According to HSE06 hybrid DFT, Mg2Ge2P3As (C2) has a volume per atom of 22.7 Å3/atom.

According to r2SCAN meta-GGA, TiMoCo6 (P-6m2, no. 187) (-2% biaxial strain parallel to (0001)) has a volume per atom of 10.8 Å3/atom.